Simulation summary

Formula & Space group & Case & Method & Result \\
\hline
BaAgF6 & R-3m & - & HSE06 & calculated band gap 0.00 eV \\
Sr2Hf3O8 & C2/m & under 3 GPa & GW (G₀W₀@HSE06) & calculated direct gap E_g,dir 6.894 eV \\